{"formula": "Al at the Σ17 (410)[001] symmetric tilt grain boundary in fcc Cu", "case": "substitutional solute on the Cu site, 1.26 atoms nm⁻²", "xc": "r²SCAN + Landauer transport", "remark": "this method missed its lab check on pure metals' clean boundaries; may not be converged", "specific resistance added to the clean boundary's [fΩ m²]": -0.006, "specific resistance [fΩ m²]": 0.123, "mean electron reflection probability [%]": 12.3, "Landauer conductance per area [×10¹⁵ S/m²]": 0.9962}
{"formula": "HBr/Si(100)-(2×1)-F (one F bonded to each dimer atom)", "case": "undissociated, 0.85 molecules/nm²", "xc": "RPBE-D3//r²SCAN+rVV10", "remark": "not checked against measurements", "adsorption energy (negative if bound) [eV]": -0.15}
{"formula": "transition state in the aqueous cleavage of the Si-C bond of SiF-CH2 at a corner of the cage Si4(CH2)6, whose other corners bear H (a cluster model of SiC) by acid hydrolysis with H3O⁺", "case": "3 further explicit waters, etchant at 1 mol/L, direct path with no adduct; at this point: Si-O forms, Si-C breaks and 4 H transfers", "xc": "ωB97M-V/SMD//B3LYP-D4", "Si-C Wiberg bond order (bond to the leaving group)": 0.31, "intrinsic atomic orbital charge on the central Si [e]": 1.72, "intrinsic atomic orbital charge on the leaving C [e]": -0.99, "Si-O Wiberg bond order (forming bond)": 0.03}
{"formula": "adsorbed CH2CHCHCCCH2 on Al/Ir-terminated IrAl(110)", "xc": "r²SCAN+rVV10//rev-vdW-DF2", "remark": "the same calculation in rev-vdW-DF2 missed its lab check", "adsorption energy (negative if bound) [eV]": -4.04, "formation energy (against CH4(g) and H2(g)) [eV]": 6.37}
{"formula": "gas-phase dissociation ZrF4(OH2)⁺ (in loosely held pieces) → ZrF3(OH2) + F⁺", "xc": "ωB97M-V//ωB97X-D3(BJ)", "remark": "not checked against measurements; DFT may falsely share the charge between the ion's pieces", "dissociation energy at 0 K [eV]": 12.35}
{"formula": "amorphous 3:1:2 indium-gallium-zinc oxide", "case": "Zn atom (bonded to 4 O; 3.58 Å from the defect) at interstitial H (charge +1; as a hydroxyl; nearest metals In at 2.4 Å, In at 2.6 Å, In at 2.8 Å, In at 2.9 Å and In at 3.4 Å)", "xc": "LAK on r²SCAN geometries", "remark": "such values missed their lab check; a learned potential made the glass", "quadrupole coupling C_Q of ⁶⁷Zn [MHz]": 35.6}
{"formula": "SiBr2N(CH3)2* dissociation to N(CH3)2* and SiBr2* on the silicon-terminated hexagonal MoSi2(10-11) surface", "xc": "harmonic transition-state theory on rev-vdW-DF2", "remark": "this method missed its lab check on barriers; the saddle has no imaginary mode on a rigid slab; the barrier may be too low, as DFT didn't follow the whole path", "log10 of the forward rate constant in s⁻¹ (200 °C)": 8.9, "log10 of the forward rate constant in s⁻¹ (300 °C)": 9.7, "log10 of the forward rate constant in s⁻¹ (400 °C)": 10.3, "log10 of the backward rate constant in s⁻¹ (300 °C, per site at unit coverages)": 6.6}
{"formula": "bcc W(110) with 7.9 O atoms per nm², deposited at random and annealed", "case": "mean of 2 samples, 114 Å² surface cell", "xc": "LAK + Boltzmann transport", "remark": "the same calculation in r2SCAN missed its lab check", "diffuseness 1 - p of electron scattering (share of drift momentum lost, 0 if specular)": 0.550, "added resistivity times thickness per surface of a thick film (averaged over current directions) [μΩ cm nm]": 8.97, "added resistivity times thickness per surface of a thick film (current along [001]) [μΩ cm nm]": 12.47, "added resistivity times thickness per surface of a thick film (current along [1-10]) [μΩ cm nm]": 5.44}
{"formula": "the gas-phase oxidative addition CoCp(CO) + N2H4 → Co(NH2)2Cp(CO)", "xc": "r²SCAN-D4//ωB97X-D3(BJ)", "remark": "the same calculation in ωB97M-V missed its lab check on transition metals' reaction enthalpies", "reaction enthalpy at 298 K [kJ/mol]": -92.4}
{"formula": "amorphous 4:2:3 indium-gallium-zinc oxide", "case": "In atom (neighbours O at 2.09, 2.11, 2.12, 2.15 and 2.17 Å; nearest metal Zn at 3.07 Å; 3.59 Å from the defect) at interstitial H (charge +1; as a hydroxyl; nearest metals Zn at 2.3 Å, In at 2.6 Å, In at 2.6 Å, Zn at 2.6 Å and In at 3.0 Å)", "xc": "HSE06 ΔSCF on r²SCAN geometries", "remark": "not checked against measurements; a learned potential made the glass; the structure isn't a minimum in HSE06; includes a lasting rearrangement of the glass; without the cell's charged background, about 0.2 eV higher per unit of positive charge", "core-level In 3d binding-energy shift (relative to its element's mean in the defect-free film) [eV]": -0.13}
{"formula": "Al2O3 (alumina)", "case": "recoil event initiated on the aluminum sublattice, structure: corundum, PKA coordination: 6 O, cell: 190 atoms, temperature: 0 K, recoil angle to [0001]: ~3°, angle from head-on to a bonded neighbor: 46°, impact parameter: 0.1 Å (Al atom 2.6 Å ahead)", "xc": "r²SCAN molecular dynamics", "remark": "this method missed its lab check in oxides; an atom ends near the limit at which its site counts as vacant", "threshold displacement energy (for a Frenkel pair, not necessarily of the struck atom) [eV]": 44.8}
{"formula": "beta-silicon nitride", "case": "titanium-on-silicon substitution (Ti_{Si}), total magnetic moment 1 μB for q = -1 and 2 μB for q = -2", "xc": "DD-r²SCAN", "mass-weighted displacement ΔQ between the charge states (-1/-2) [amu^½ Å]": 1.58, "largest displacement of an atom between the charge states (-1/-2) [Å]": 0.17}